Computed values

According to r2SCAN+rVV10, Si/Ir(100) (single adatom) has a shortest interatomic distance to Ir at the equilibrium adsorption site (lowest in energy) of 2.38 angstrom, a height above the topmost atom of the clean surface at the most stable adsorption site of 1.41 angstrom, a q_Bader at the most stable adsorption site of 1.04 e and a size of the adatom's Hirshfeld spin moment at its lowest-energy binding site of 0.00 μB.